diamond cubic elemental silicon, complex formed by substitutional indium and the vacancy, charge -2, spin 1/2, about C2h symmetry, nucleus: Si with 4 Si at 2.35 to 2.36 Å, 3.92 Å from the atom with the most spin, mean of 4 alike by r²SCAN on HSE06 geometries -> N↑ − N↓ in the atom's Voronoi cell 0.014 electrons
4H-carborundum, complex formed by boron at the carbon position and interstitial carbon, 4H polytype, charge 0, spin 1/2, on the quasi-cubic site of C, about Cs symmetry, nucleus: Si with 3 C at 1.86 to 1.87 Å and 1 B at 1.87 Å, 2.88 Å from the atom with the most spin by HSE06 hybrid DFT (remark: this charge is never the stable one) -> N↑ − N↓ in the atom's Voronoi cell 0.063 electrons, integrated s spin density inside the atomic PAW sphere 0.014 electrons, p-orbital spin population in the atom's PAW sphere 0.038 electrons, integrated d spin density inside the atomic PAW sphere 0.004 electrons